Calculated properties

a single H trapped at an O vacancy in amorphous In–W–O with an In:W cation ratio of 14:1 was studied in HSE06 (relaxed in HSE06) (remark: a learned potential made the glass; not checked against measurements; leaves out levels buried in the valence band; some of its traps are shallow in r2SCAN, and may ionise in a larger cell), where its standard deviation across sites of the occupied Kohn–Sham defect state energy, in the -1 charge state equals 0.34 eV. Within DD-PBE0, H interstitial in amorphous In-Si-O (In:Si = 14:1) (remark: a learned potential made the glass; not checked against measurements; leaves out levels buried in the valence band; some of its traps are shallow in r2SCAN, and may ionise in a larger cell) is found to have a standard deviation of the filled Kohn-Sham defect-level position over sites, q = -1, as OH beside two trapped electrons of 0.39 eV.